Simulation summary

With r2SCAN ΔSCF on r2SCAN+rVV10 geometries, we obtain for a surface O atom (bonded to H and Hf, and to Mg of the adsorbate; level with the adsorbate-free surface's top heavy atom) beside the adsorbed product of the step O-H* + MgCp2 → O-Mg(C5H5)* + CpH on hydroxyl-terminated monoclinic HfO₂ (1̄11) (terminal OH: 2.3 nm⁻², bridging OH: 2.3 nm⁻², H₂O: 2.3 nm⁻²) (adsorbate coverage of 0.76 per nm²) (remark: its lab check passed, but had no case like this; the product may have lower forms) a binding energy E_b of the oxygen 1s level with respect to the vacuum level of the surface without adsorbates (calibrated to one measured line) of 535.88 eV, an O 1s binding energy shift relative to the substrate peak of 1.14 eV, an O 1s core-level shift excluding final-state screening, relative to the same line of the substrate of -0.16 eV and an O 1s final-state shift vs. the substrate line of 1.30 eV. Calculations on a surface O atom (bonded to H and 2 Al; donating an H bond to O; 2.5 Å below the adsorbate-free surface's top heavy atom) beside intact adsorbed W(CO)6 on amorphous Al₂O₃ with 7.2 OH groups/nm² (adsorbate coverage of 0.90 per nm²) with HSE06 ΔSCF on r2SCAN+rVV10 geometries (remark: its lab check passed, but had no case like this; one small patch, and a learned potential made the glass; the surface is metastable, as it has a lower form; a bond of the surface opens) yield a binding energy E_b of the oxygen 1s level with respect to the vacuum level of the surface without adsorbates (calibrated to one measured line) of 537.71 eV and an O 1s binding energy shift relative to the substrate peak of 1.72 eV.